compound & symmetry & system & functional & remark & result \\
\hline
InTe (indium monotelluride) & R3m, #160 & N replacing Te (N$_{Te}$), Wyckoff position 3a at (0, 0, 0.28), chemical potentials most favourable to the defect & r2SCAN+rVV10 with HSE06 band edges & - & formation energy with Fermi level at valence band top (charge 0) 2.62 eV; formation energy with Fermi level at valence band top (charge -1) 2.69 eV \\
InAlTe$_3$ & Cc, #9 & antisite Te on the In sublattice (Te$_{In}$), defect formation energy minimized over growth conditions & r2SCAN+rVV10 with HSE06 band edges & further charges may be stable & formation energy with Fermi level at valence band top (charge +1) 0.86 eV; formation energy with Fermi level at valence band top (charge 0) 1.15 eV; formation energy with Fermi level at valence band top (charge -1) 1.78 eV; formation energy with Fermi level at valence band top (charge -2) 3.13 eV; formation energy with Fermi level at valence band top (charge -3) 4.54 eV \\